First-principles data

compound, space group, functional, result
ZrTi2O, No. 65, r2SCAN, second-order elastic constant C11 292 GPa; second-order elastic constant C12 79.5 GPa; second-order elastic constant C13 55.6 GPa; second-order elastic constant C22 316 GPa; second-order elastic constant C23 95.1 GPa; second-order elastic constant C33 308 GPa
SrCaZr2O6, No. 65, r2SCAN, Bader volume averaged over Sr sites 16.4 Å3; Bader volume averaged over Ca sites 13.1 Å3; Bader volume averaged over Zr sites 9.8 Å3; Bader volume averaged over O sites 14.5 Å3
La5Cu4Ag, P4/mmm, r2SCAN, reflectivity for light of wavelength 450 nm 50 %; reflectivity for light of wavelength 550 nm 49 %; reflectivity for light of wavelength 633 nm 52 %; reflectivity for light of wavelength 650 nm 53 %
ZrTi2Au, P42/mmc, r2SCAN, atomic volume 18.1 Å^3/atom
Sc2RhPdAl4, No. 38, r2SCAN, interband ε2 at 3 eV 12; interband ε2 at 5 eV 9.5
Hf3Fe4P4, No. 71, r2SCAN, Bader volume averaged over Hf sites 12.7 Å3; Bader volume averaged over Fe sites 11.2 Å3; Bader volume averaged over P sites 17.3 Å3
Ca2Fe22O33, No. 1, r2SCAN+U shifted to the HSE06 gap, calculated absorption threshold measured from the band-gap energy 0.37 eV; photon energy hν at the 10 per micron onset of direct absorption 2.95 eV; α at 589 nm (direct transitions only) 1.4 per μm; theoretical maximum power conversion efficiency of a 0.5 μm thick solar cell from direct absorption 20.8 %
CaZrF6, No. 67, r2SCAN shifted to the HSE06 gap, static refractive index n(0) 1.54; electronic part of the relative permittivity (εel) 2.37; real part of the complex refractive index at 589 nm 1.55; birefringence in the long-wavelength limit 0.025; Δn at 589 nm 0.026; Abbe value 83